Simulation summary

r²SCAN gives the (11-22) surface plane of uranium cobalt silicide U2Co3Si (#194) a WF of 3.6 eV.
r2SCAN+rVV10 gives an intermetallic Ta5W(11-2) slab (#12) a WF of 4.9 eV.
r²SCAN predicts that the (100) surface of Hf3Al2 (P42/mnm) has a WF of 3.9 eV.
r2SCAN+rVV10 predicts that the (11-2) surface of Ba3Zn2Sb4 (C2/m) has a WF of 3.7 eV.
GGA-PBEsol gives the (103) surface of La5Bi4Se (Immm) a WF of 3.4 eV.
r²SCAN gives the (100) surface plane of titanium indium antimonide Ti5InSb2 (#140) a WF of 3.3 eV.
r²SCAN gives the (100) surface plane of silver telluride AgTe3 (#229) a WF of 4.6 eV.
r²SCAN gives the (001) surface plane of scandium hafnium nitride Sc2Hf3N4 (#12) a WF of 3.7 eV.